First-principles data

Calculations on S substituting for Te in AgAl3As2Te2 (P-4m2) (1 in 8) with LDA (remark: doubtful: it includes the strain energy of another functional's geometry) yield a ΔE_sub of -1.04 eV.

With HSE06, we obtain for O_N (site 2 of 4) in triclinic ordered Hf0.375Zr0.625N (P-1) (1/16 substitution) (remark: doubtful: it includes the strain energy of another functional's geometry) a ΔE_sub of -1.12 eV.

With r2SCAN+D3(BJ), we obtain for Cd_Ag in monoclinic strontium scandium silver telluride SrScAgTe3 (P21/m) (1/4 substitution) a ΔE_sub of 0.50 eV.

Calculations on Ba_Nb in delta′-NbN (P63/mmc) (1/24 substitution) with rev-vdW-DF2 (remark: doubtful: it includes the strain energy of another functional's geometry) yield a ΔE_sub of 6.09 eV.

Calculations on Bi_Te in orthorhombic ordered WSe1.5Te0.5 (Pmm2) (1/4 substitution) with r2SCAN+rVV10 yield a ΔE_sub of 1.63 eV.

With optB88-vdW, we obtain for Br_Cu in cubic CuBC4N4 (P-43m) (1/4 substitution) (remark: doubtful: it includes the strain energy of another functional's geometry) a ΔE_sub of 2.83 eV.

Calculations on Ta_Y in orthorhombic yttrium palladium indium germanide Y2Pd4InGe3 (C222) (1/6 substitution) with r2SCAN+D3(BJ)-ATM yield a ΔE_sub of 3.32 eV.

With r2SCAN+rVV10, we obtain for Si_Fe in ferrite (Fe) (1/32 substitution) a ΔE_sub of -1.19 eV.

Calculations on Mn_Fe in CuAl2-type FeGe2 (1/8 substitution) with r2SCAN yield a ΔE_sub of -0.20 eV.

Calculations on Ge_P in monoclinic TiSrP2O8 (C2/c) (1/8 substitution) with HSE06 yield a ΔE_sub of 5.50 eV.

Calculations on Ir substituting for Sn in A15 Mo3Sn (Pm-3n) (1 in 8) with vdW-DF3-opt1 (remark: doubtful: it includes the strain energy of another functional's geometry) yield a ΔE_sub of -0.43 eV.

With PBEsol, we obtain for Bi_Sn (site 2 of 4) in triclinic Sn4GeSi7 (P1) (1/12 substitution) a ΔE_sub of 0.76 eV.